Simulation summary

With PBEsol ΔSCF on r2SCAN+rVV10 geometries, we obtain for a C atom (in a molecule with no bond to the surface; bonded to 2 H and 2 C; 0.4 Å below the adsorbate-free surface's top heavy atom) of intact adsorbed BuSH on amorphous SiO2 with 4.1 OH groups/nm² (0.69 nm⁻² coverage) (remark: its lab check passed, but had no case like this; one small patch, and a learned potential made the glass; the surface is metastable, as it has a lower form) a core-level C 1s binding energy (from the vacuum level of the adsorbate-free surface, calibrated to one measured line) of 290.35 eV.
With RPBE ΔSCF on r2SCAN+rVV10 geometries, we obtain for a C atom (bonded to 3 C and Ru; one of 2 alike) of intact adsorbed tricarbonyl(2,3-dimethylbutadiene)ruthenium on clean W(110) (0.88 nm⁻² coverage) (remark: its lab check passed, but had no case like this; at best metastable, as a reacted form is lower; a charge-transfer final state, so the main line may lie higher) a core-level C 1s binding energy (from the Fermi level, calibrated to one measured line) of 284.96 eV.